First-principles data

We ran DFT (r2SCAN) on orthorhombic Co2Sc3Ge3 (space group Cmcm, No. 63) and found that its shear modulus μ is 73 GPa and its modulus of elasticity is 181 GPa.
When the (410) surface of SrIn2O4 (space group Pnma) is calculated with DFT (r2SCAN), the surface energy is 1.26 J m-2.